Simulation summary

amorphous Si3N4 with 4.3 NH2 and 4.3 NH per nm², reaction [C2H2N3]* + Mo(CO)6 → [C2H2N3]Mo(CO)5* + CO at a full inhibitor layer of 1,2,4-triazole (bound by triazole + NH2* → C2H2N3* + NH3; 3.4 per nm²), 1.16 nm² cell by r²SCAN+rVV10 (remark: one patch of a glass that a learned potential made; the slab has a lower form) => transition-state Mo–N distance (reacting atoms) 2.85 angstrom, transition-state Mo–C distance (reacting atoms) 2.85 angstrom